{"compound": "H-covered Ge(100)-(2×1) at 1 ML (one H per dimer atom)", "system": "reaction Ge-H* + TiCl4 → Ge-TiCl3* + HCl (ligand exchange on a hydrogen-ended surface), A = 1.28 nm² per surface cell", "method": "transition-state theory on r2SCAN+rVV10", "remark": "not checked against measurements", "lg(r/s⁻¹) per free surface site, gas → TS, 1 Torr, 100 °C": -10.4, "lg(r/s⁻¹) per free surface site, gas → TS, 1 Torr, 200 °C": -7.8, "lg(r/s⁻¹) per free surface site, gas → TS, 1 Torr, 300 °C": -6.1, "lg(r/s⁻¹) per free surface site, gas → TS, 1 Torr, 400 °C": -4.9, "base-10 logarithm of the rate constant (s⁻¹) at 100 °C, with the adsorbed state as the initial state": -4.3, "base-10 logarithm of the rate constant (s⁻¹) at 200 °C, with the adsorbed state as the initial state": -0.7}
{"compound": "cubic ZrC", "system": "crystal structure from r2SCAN", "method": "LAK", "ρ₀λ figure of merit in the constant-mean-free-path approximation [×10⁻¹⁶ Ω m²]": 32.4}
{"compound": "orthorhombic PdSi", "method": "RPBE + Boltzmann transport", "remark": "the same calculation in r2SCAN missed its lab check", "a-axis phonon-limited resistivity at 295 K [uOhm cm]": 13.8, "phonon-limited electrical resistivity along b at 295 K [uOhm cm]": 19.4, "electrical resistivity due to phonon scattering at 295 K, current along c [uOhm cm]": 18.9, "directionally averaged electron-phonon resistivity at 295 K [uOhm cm]": 17.0}
{"compound": "a shorted capacitor of tetragonal (P4mm) BaTiO3 (001) between O-ended RuO2(110) electrodes", "system": "11 cation planes thick, ending in TiO2, rutile RuO2 strained to fit the film, abrupt single-domain model", "method": "r2SCAN+rVV10", "remark": "not checked against measurements", "out-of-plane polarization of the mid-film structure, evaluated at zero field [μC/cm²]": 19.6, "perpendicular strain ε_⊥ at the centre of the film, measured from bulk with the same in-plane lattice [%]": -0.5, "mean bulk cation–anion polar displacement along the out-of-plane direction [Å]": 0.14}
{"compound": "a-SiO₂ with 4.1 surface OH sites per nm²", "system": "band of the Si-O stretch of O bonded to Hf and Si (mixed with the motion of the slab's own bonds; one mode per cell) at the reacting site before the step O-H* + O-HfCl3* → (O)2HfCl2* + HCl (earlier: HfCl4 binds at O-H and loses Cl as HCl), in-plane cell area of 1.5 nm²", "method": "rev-vdW-DF2", "remark": "one small patch, and a learned potential made the glass", "mean bond distance of the stretching bonds [Å]": 1.599}
{"compound": "HfN", "space_group": "Fm3̄m", "system": "silicon diffusion via vacancies, substitutional on the N site, paired with V_N", "method": "r²SCAN", "remark": "this method missed its lab check", "diffusion activation energy at constant vacancy concentration [eV]": 3.29}
{"compound": "H-loss step H₂O* → OH* + H* on the ScSi(010) slab (Sc/Si-terminated, bulk cell edges c < a < b)", "method": "optB88-vdW//rev-vdW-DF2", "remark": "the same calculation in rev-vdW-DF2 missed its lab check", "activation energy (E_a) relative to the adsorbed reactant state [eV]": 0.51, "E_a,app (from the gas-phase reactant) [eV]": -0.36}
{"compound": "an isolated pair of neutral B and Br atoms", "system": "lowest electronic state found, the interaction energy over the bare nuclei's repulsion", "method": "scalar-relativistic r2SCAN", "remark": "not checked against measurements", "screening function φ(0.4 Å)": 0.120, "screening function φ(0.45 Å)": 0.0974, "screening function φ(0.5 Å)": 0.0797, "screening function φ(0.6 Å)": 0.0551, "screening function φ(0.7 Å)": 0.0398, "screening function φ(0.8 Å)": 0.0291}
{"compound": "clean NiAl(110) surface", "system": "surface Al atom (bonded to 6 Ni and 2 Al, and to O of the adsorbate; 0.4 Å above the adsorbate-free surface's top heavy atom) beside intact adsorbed SiMe3(OMe), surface coverage 1.08 nm⁻²", "method": "r2SCAN ΔSCF on r2SCAN+rVV10 geometries", "remark": "its lab check passed, but had no case like this", "aluminum 2p3/2 core-electron binding energy shift (ΔCEBE) from the same level in the substrate [eV]": 0.45, "initial-state Al 2p3/2 chemical shift referenced to the substrate signal [eV]": 0.63, "Al 2p3/2 final-state shift vs. the substrate line [eV]": -0.18}
{"compound": "non-crystalline Ga₂O₃", "system": "O atom (bonded to 3 Ga; 2.72 Å from the defect) at an O vacancy holding two H (charge +2; as one H on metal and a hydroxyl; the missing O was bonded to 3 Ga; nearest metals Ga at 1.8 Å, Ga at 1.9 Å, Ga at 2.4 Å, Ga at 3.1 Å and Ga at 3.5 Å)", "method": "LAK on r2SCAN geometries", "remark": "such values missed their lab check; a learned potential made the glass", "¹⁷O quadrupole coupling C_Q (eQV_zz/h) [MHz]": 4.43}
{"compound": "gas-phase reaction Rh(allyl)(cod) + NH3 → Rh(NH2)(cod) + propene", "system": "cod: 1,5-cyclooctadiene", "method": "ωB97M(2)//PBE0-D3(BJ)", "remark": "not checked against measurements; the saddle lies below the separated products; the barrier from the reactants' complex may be much higher", "apparent enthalpy barrier of the single step at 298 K, relative to infinitely separated reactants [kJ mol⁻¹]": 81.5}
{"compound": "a-HfO₂ slab with 6.7 surface OH per nm²", "system": "reaction O-[C4H12NSi]* + HfCp2Cl2 → O-Hf(C5H5)2Cl* + [C4H12NSi]Cl (HfCp2Cl2 = dichlorobis(cyclopentadienyl)hafnium) at a full inhibitor layer of bis(dimethylamino)dimethylsilane (bound by SiMe2(NMe2)2 + H* → SiC4H12N* + C2H7N; 1.7 per nm²), less one molecule per cell,, 1.19 nm² supercell, gas pressure 10 Pa", "method": "transition-state theory on HSE06-D3(BJ)//r2SCAN+rVV10", "remark": "not checked against measurements; an unconfirmed saddle; one patch of a glass that a learned potential made; with estimated vibrations", "log10 of net reaction events per site per second at 150 °C, disregarding competing reactions": -19.5, "log10 of net reaction events per site per second at 250 °C, disregarding competing reactions": -13.3, "log10 of net reaction events per site per second at 350 °C, disregarding competing reactions": -10.5}
{"compound": "penetration of atomic boron into the silicon-terminated (111) surface of C54-phase TiSi₂", "system": "axes a < b < c, 1.5 B atoms/nm², from its most stable site up to 2.15 Å deep to that 2.15 to 4.3 Å deep", "method": "rev-vdW-DF2", "remark": "not checked against measurements; the clean surface is partly reconstructed", "energy barrier for the entire pathway, neglecting zero-point vibrational energy [eV]": 1.41, "zero-point energy correction to the barrier [eV]": -0.02, "prefactor of the rate constant at 300 °C [s⁻¹]": 8.4e+12}
{"compound": "non-crystalline In₂O₃", "system": "In atom (neighbours O at 2.09, 2.14, 2.19, 2.19 and 2.64 Å; H at 1.85 Å; nearest metal In at 3.12 Å; 1.85 Å from the defect) at an O vacancy holding one H (charge +1; as H on metal; the missing O was bonded to 3 In; nearest metals In at 1.6 Å, In at 2.2 Å, In at 2.4 Å, In at 3.1 Å and In at 3.8 Å)", "method": "HSE06 ΔSCF on r2SCAN geometries", "remark": "not checked against measurements; a learned potential made the glass; includes a lasting rearrangement of the glass; without the cell's charged background, about 0.2 eV higher per unit of positive charge", "indium 3d core-level binding energy minus its mean value in the film without defects [eV]": 0.24}
{"compound": "substitutional Zr on the Mo site next to S vacancy in freestanding 2H-MoS₂ monolayer", "method": "HSE06", "remark": "such values missed their lab check", "(+/0) CTL above the VBM [eV]": -0.07, "(+/0) CTL below the CBM [eV]": 2.29, "defect level ε(+1/0) with respect to the vacuum level [eV]": -6.45, "(0/-) CTL above the VBM [eV]": 0.91, "(0/-) CTL below the CBM [eV]": 1.31, "defect level ε(0/-1) with respect to the vacuum level [eV]": -5.47}
{"compound": "amorphous indium gallium zinc oxide with an atomic ratio of In:Ga:Zn = 1:1:2", "system": "In atom (neighbours O at 2.02, 2.03, 2.09 and 2.13 Å; nearest metal Zn at 3.19 Å; 5.48 Å from the defect) at an O vacancy holding one H (charge 0; as H on metal; the missing O was bonded to 1 Ga and 3 Zn; nearest metals Zn at 1.8 Å, Ga at 1.8 Å, Zn at 2.9 Å, Zn at 3.4 Å and Zn at 3.4 Å)", "method": "HSE06 on r2SCAN geometries", "remark": "not checked against measurements; a learned potential made the glass; this method's Ga and In couplings were 30 to 70% too small in two measured radicals; the isotropic part lacks core polarization; this form is never the stable one in HSE06", "¹¹⁵In isotropic hyperfine coupling constant [MHz]": 39.3, "principal value of A(¹¹⁵In) with the smallest magnitude [MHz]": 37.5, "¹¹⁵In hyperfine interaction along the principal axis of second-strongest coupling [MHz]": 37.7, "principal ¹¹⁵In hyperfine coupling constant of greatest magnitude [MHz]": 42.6}
{"compound": "bare Pt(111)", "system": "one impact of a neutral 14.3 eV Xe atom, incident at 45° from the normal, on a line that passes 1.09 Å from Pt at the top and 1.00 Å from Pt at the top, slab at 0 K, at the moment of the greatest force on the projectile", "method": "r²SCAN", "remark": "not checked against measurements; one trajectory, not a mean", "potential energy U, with U = 0 for the slab at rest and the projectile infinitely far away [eV]": 6.16}
{"compound": "gas-phase reaction Ir(EtCp)(chd) → Ir(EtCp) + chd", "system": "chd: 1,3-cyclohexadiene", "method": "CCSD(T)//PBE0-D3(BJ)", "remark": "not checked against measurements", "reaction enthalpy Δ_rH at T = 298 K [kJ mol⁻¹]": 469.4}
{"compound": "perovskite-type SrTiO₃ in which barium replaces 3 of the strontium atoms in 4 formula units", "system": "lowest arrangement found, (001) film clamped to the lattice of LaNiO3, space group P4mm, pseudocubic axes a ≤ b, single domain at 0 K and fixed strain", "method": "r2SCAN+rVV10 with PBEsol's Born charges and ε∞", "remark": "this method missed its lab check; for one orientation of the dopants; the cell is polar, so this may be a frozen ferroelectric's response; omits the quantum motion that keeps real SrTiO3 non-polar", "cross-plane relative permittivity ε_r from the D–E chord between ±1 MV/cm": 17.6, "out-of-plane induced polarization at 1 MV/cm (stiffer sense) [μC/cm²]": 1.46, "out-of-plane energy storage density at 1 MV/cm (stiffer polarity) [J/cm³]": 0.72}
{"compound": "gas-phase reaction ZrMe → Zr + Me", "method": "a collision-limit estimate on ωB97M-V//PBE0-D3(BJ)", "remark": "not checked against measurements; a ground state's spin is unsure; spin-orbit coupling is treated only roughly", "log10 k_∞ (s⁻¹), upper bound, 200 °C": -12.0, "log10 k_∞ (s⁻¹), upper bound, 300 °C": -7.2, "log10 k_∞ (s⁻¹), upper bound, 400 °C": -3.8}
{"compound": "the gas-phase dissociative electron attachment e⁻ + Ga(O)H → GaH + O⁻", "method": "B2GP-PLYP-D3(BJ)//ωB97X-D3(BJ)", "remark": "not checked against measurements", "thermochemical threshold E_th(0 K) [eV]": 3.07}
{"compound": "R3m InGaZnO₄ with Nb substituted for 6.25% of the Zn atoms (7.7×10²⁰ cm⁻³)", "system": "layered Ga/Zn ordering, periodically repeated neutral impurities, r2SCAN lattice of the pure host crystal, spin-orbit coupling not included", "method": "TASK on r2SCAN geometries", "remark": "not checked against measurements; dopant states pin the Fermi level, so the carrier count is an estimate", "Fermi level position above the CBM [eV]": 1.012}
{"compound": "isolated Mo atom on free-standing monolayer h-BN with a tetravacancy (one N and its 3 neighbours removed) whose 6 rim sites are occupied by O", "system": "at the energy maximum along the penetration reaction coordinate", "method": "r2SCAN+rVV10", "remark": "the top is a crossing of two electronic states", "absolute out-of-plane displacement from the sheet mid-plane [Å]": 0.33, "Bader charge of Mo [e]": 0.45, "Hirshfeld magnetic moment of Mo [μ_B]": 4.09, "M_tot [μ_B]": 4, "minimum Mo–O distance [Å]": 2.58, "minimum Mo–B distance [Å]": 2.98}
{"compound": "amorphous HfO₂ film on amorphous InGa₃Zn₂O₈", "system": "Zn atom (bonded to 2 O at 1.91 to 1.98 Å and 1 In at 2.76 Å; 1.6 Å from the defect's centre; 3.3 Å into the amorphous InGa3Zn2O8 from the interface) at an O vacancy (charge 0; 2.5 Å into the amorphous InGa3Zn2O8 from the interface) in a stack", "method": "PBEsol ΔSCF on HSE06 geometries", "remark": "atoms' shifts narrowly missed their lab check; one small model of the interface", "change in the same atom's Zn 2p binding energy on introducing the defect [eV]": 0.21, "initial-state Zn 2p binding energy shift relative to the same atom in the defect-free structure [eV]": 0.81, "Zn 2p chemical shift due to final-state effects, relative to the same atom in the defect-free system [eV]": -0.60}